DFT results

crystal, symmetry, theory, remark, result
[Ni(tetrazine)Pt(CN)4] under +0.4% strain, -, r2SCAN-D4, -, binding of SO2 67.4 kJ/mol; binding of CO2 37.8 kJ/mol; largest sphere that passes 3.8 Å; empty share of the volume 52.4 %
praseodymium pentaphosphide, #11, DFT (r2SCAN), 4f levels left out, calculated band gap 0.2 eV